First-principles data

r²SCAN with a full core hole run on amorphous Ga-Zn oxide (Ga:Zn = 1:5), O atom (of a hydroxyl; neighbours Ga at 1.93 Å (which has 4 O), Zn at 2.13 Å (4 O), Zn at 2.19 Å (4 O); H at 0.993 Å; 0.99 Å from the defect) at interstitial H (charge +1; as a hydroxyl; nearest metals Zn at 2.4 Å, Ga at 2.5 Å, Zn at 2.6 Å, Ga at 2.6 Å and Zn at 2.8 Å) (remark: such values missed their lab check; a learned potential made the glass) finished: shift in the O K-edge absorption threshold with respect to the same atom without the defect = 2.08 eV, O K-edge XANES centroid shift (same atom, with defect minus without) = 0.76 eV
LAK with a full core hole on r²SCAN geometries run on amorphous indium zinc oxide with an atomic In:Zn ratio of 2:1, O atom (neighbours In at 2.04 Å (which has 4 O), In at 2.10 Å (5 O), In at 2.34 Å (5 O), In at 2.47 Å (6 O); 2.39 Å from the defect) at an O vacancy (charge +2; the missing O was bonded to 3 In and 1 Zn; nearest metals In at 2.3 Å, In at 2.3 Å, In at 2.6 Å, Zn at 2.7 Å and In at 3.3 Å) (remark: such values missed their lab check; a learned potential made the glass; includes a lasting rearrangement of the glass) finished: shift in the O K-edge absorption threshold with respect to the same atom without the defect = -0.17 eV, O K-edge XANES centroid shift (same atom, with defect minus without) = -0.28 eV
LAK with a full core hole on r²SCAN geometries run on amorphous InGaZnO_x (In/Ga/Zn molar ratio 3/1/1), O atom (neighbours In at 2.12 Å (which has 4 O), In at 2.13 Å (4 O), In at 2.28 Å (6 O), In at 2.40 Å (6 O); 2.31 Å from the defect) at an O vacancy (charge +2; the missing O was bonded to 2 In and 2 Zn; nearest metals Zn at 2.1 Å, In at 2.2 Å, In at 2.4 Å, Zn at 3.1 Å and In at 3.8 Å) (remark: such values missed their lab check; a learned potential made the glass) finished: shift in the O K-edge absorption threshold with respect to the same atom without the defect = -0.77 eV, O K-edge XANES centroid shift (same atom, with defect minus without) = -0.38 eV
r²SCAN with half a core hole run on low-density a-InGaZnO₄ model with ρ = 4.75 g·cm⁻³, O atom (of a hydroxyl; neighbours Ga at 1.89 Å (which has 4 O), In at 2.17 Å (5 O); H at 0.977 Å; 0.98 Å from the defect) at interstitial H (charge +1; as a hydroxyl; nearest metals Ga at 2.5 Å, Ga at 2.7 Å, In at 2.8 Å, Ga at 3.3 Å and Ga at 3.9 Å) (remark: such values missed their lab check; a learned potential made the glass; includes a lasting rearrangement of the glass) finished: shift in the O K-edge absorption threshold with respect to the same atom without the defect = 1.46 eV, O K-edge XANES centroid shift (same atom, with defect minus without) = 1.41 eV